First-principles data

Ca2NiIr4Ge3 (P-4m2) by DFT (r2SCAN) (remark: metallic, and in good metals electrons carry most of the heat) → bulk modulus divided by modulus of rigidity 3.00, speed of longitudinal sound waves 4.58 km s⁻¹, shear wave velocity 2.20 km s⁻¹, average speed of sound 2.48 km s⁻¹, Debye temp. 284 K, lower limit of lattice thermal conductivity 0.74 W m-1 K-1
Au3SbTe (R3m) by r2SCAN+rVV10 → (ρλ)_max (worst transport axis) 738 ×10⁻¹⁶ Ω m²
Cu5Ge (C2/m) by DFT (r2SCAN) → average Bader volume of Cu 11.5 Å3, average Bader volume of Ge 14.6 Å3
Sr6Sn2O (P21/c) by DFT (r2SCAN) → average Bader charge of Sr 1.25 e, average Bader charge of Sn -2.52 e, average Bader charge of O -1.56 e
ZrNb3Ir6 (P21/m) by DFT (r2SCAN) → ħω_p 3.39 eV, root mean square (RMS) electron velocity on the Fermi surface 3.56 ×10⁵ m/s, resistivity–mean free path product (ρλ) 17.5 ×10⁻¹⁶ Ω m², ħω_p,min 2.76 eV, maximum plasma energy ħω_p 4.27 eV, ρλ along the most favorable axis 12.1 ×10⁻¹⁶ Ω m²
Au4GaSn5 (Immm) by DFT (r2SCAN) → V_zz(Ga) 16.3 ×10²¹ V/m², Ga quadrupolar asymmetry parameter η_Q 0.57, size of the Ga NMR quadrupolar coupling C_Q 67.3 MHz, Ga NQR frequency ν_NQR (highest line) 35.4 MHz
LaSc2Ga4 (Immm) by DFT (r2SCAN) → R(450 nm) 42 %, R(550 nm) 46 %, R(633 nm) 49 %, R(650 nm) 50 %
LaYAu (Amm2) by DFT (r2SCAN) → n(La 5d) per atom summed over filled states 2.3, DOS-weighted average of E − E_F over occupied La 5d states -1.49 eV, n(La 4f) per atom summed over filled states 0.1, DOS-weighted average of E − E_F over occupied La 4f states -1.51 eV, n(Y 4d) per atom summed over filled states 2.0, DOS-weighted average of E − E_F over occupied Y 4d states -1.57 eV
Sc2Ag2In (P4/mbm) by DFT (r2SCAN) → n(In 5p) per atom summed over filled states 2.7, DOS-weighted average of E − E_F over occupied In 5p states -2.36 eV
K2AgMnBr6 (P21/c) by r2SCAN+U+rVV10 → V_zz(K) 0.49 ×10²¹ V/m², K quadrupolar asymmetry parameter η_Q 0.85, size of the K NMR quadrupolar coupling C_Q 0.717 MHz, K NQR frequency ν_NQR (highest line) 0.399 MHz, V_zz(Ag) -0.82 ×10²¹ V/m², Ag quadrupolar asymmetry parameter η_Q 0.28
Sc2PdGa3 (Fmmm) by DFT (r2SCAN) → interband part of Im ε(ω) at a photon energy of 0.5 eV 43, interband part of Im ε(ω) at a photon energy of 0.75 eV 17, interband part of Im ε(ω) at a photon energy of 1 eV 14, interband part of Im ε(ω) at a photon energy of 1.25 eV 22, interband part of Im ε(ω) at a photon energy of 1.5 eV 23, interband part of Im ε(ω) at a photon energy of 2 eV 18
UNbB4 (P6/mmm) by DFT (r2SCAN) → interband part of Im ε(ω) at a photon energy of 3 eV 18, interband part of Im ε(ω) at a photon energy of 5 eV 11
ZrNiSi (P21/m) by DFT (r2SCAN) → average Bader volume of Zr 13.5 Å3, average Bader volume of Ni 13.8 Å3, average Bader volume of Si 17.2 Å3
Li2BaAsP (I4mm) by r2SCAN shifted to the HSE06 gap → n_o(589 nm) 3.18, refractive index for 589 nm light polarised parallel to the c-axis 4.31
ZrSn2Br8 (C2/m) by r2SCAN+rVV10 → electron DOS mass m_de 1.8 mₑ, conduction band effective density of states N_c at room temperature 6.1e+19 per cm³, energy separation to the next conduction band 0.35 eV, effective mass (holes) 2.1 mₑ, m_h* (DOS) 5.5 mₑ, valence-band effective DOS at room temperature 3.3e+20 per cm³
Ca2ZnIn3 (Cm) by DFT (r2SCAN) → interband part of Im ε(ω) at a photon energy of 3 eV 15, interband part of Im ε(ω) at a photon energy of 5 eV 4.4
CsLaCdTe3 (Cmcm) by r2SCAN + SOC → bandgap (r2SCAN, SOC included) 1.92 eV
Zr5Fe2 (C2/c) by DFT (r2SCAN) → minimum Zr–Fe interatomic distance 2.47 Å
RbPuO3(SeO3) (P1) by r2SCAN+U → energy above the ground-state hull 205 meV per atom, theoretical density 4.73 g cm⁻³
Ba4Ga6O12S (I-43m) by DFT (r2SCAN) → electron effective mass 0.42 mₑ
AlSiSe3 (P-31m) by r2SCAN + SOC → hole-band spin splitting 0.00 meV, VB spin-splitting coefficient α 0.00 eV Å, conduction-band spin splitting 0.00 meV, conduction-band spin-splitting coefficient α 0.00 eV Å
Ag2HgSnF8 (P2/m) by DFT (r2SCAN) → energy above the ground-state hull 23 meV per atom, cohesive energy E_c 3.31 eV atom⁻¹, theoretical density 5.87 g cm⁻³, E_form (SOC) -1.924 eV atom⁻¹
Nb2SiS10 (P21212) by r2SCAN+rVV10 → n(Nb 4d) per atom summed over filled states 3.9, n(Si 3p) per atom summed over filled states 2.2, n(S 3p) per atom summed over filled states 4.3, DOS-weighted average of E − E_VBM over occupied S 3p states -3.36 eV
Rb2ReF7 (C2/c) by DFT (r2SCAN) → Weiss temperature -0.97 K
SrLaAu2 (P4/mmm) by DFT (r2SCAN) → absorption cross section per particle volume (C_abs/V) for a small sphere immersed in water, 400 to 700 nm 38 μm²/μm³, absorption cross section per particle volume (C_abs/V) for a small sphere immersed in water, 700 to 1350 nm 7.3 μm²/μm³
double perovskite NaLaMgWO6 (C2/m) by r2SCAN shifted to the HSE06 gap → direct-transition absorption onset at α = 1 × 10⁴ cm⁻¹ 4.87 eV, theoretical absorption edge offset above E_g 0.25 eV, direct-transition absorption onset at α = 10 × 10⁴ cm⁻¹ 5.22 eV, linear absorption coefficient (direct transitions, 589 nm) 0.00 per μm, η_max of an ideal 0.5 μm thick solar cell (direct transitions only) 0.0 %
Y2RuIrZn (Imm2) by DFT (r2SCAN) → yttrium 4d density of states at the Fermi energy per eV per yttrium atom 0.39, ruthenium 4d density of states at the Fermi energy per eV per ruthenium atom 0.94, iridium 5d density of states at the Fermi energy per eV per iridium atom 0.54, zinc 3d density of states at the Fermi energy per eV per zinc atom 0.028
TiAuZn (P63/mmc) by DFT (r2SCAN) → slope of ln(magnetic moment) vs. ln(volume) 4.61, bulk modulus (K) 127 GPa
RbTlHgCl6 (P312) by r2SCAN+rVV10 → m_n* parallel to the (001) plane 1.0 mₑ, electron effective mass along the c axis 0.92 mₑ
Cs4Rb3NaH8 (R-3m) by hybrid DFT (HSE06) → theoretical electronic band gap E_g with SOC included 2.90 eV
FrHg3F9 (P6/mmm) by DFT (r2SCAN) → DOS at E_F 0.31 per eV per atom
Ba3Pd4As4 (C2/m) by DFT (r2SCAN) → DOS at E_F 0.48 per eV per atom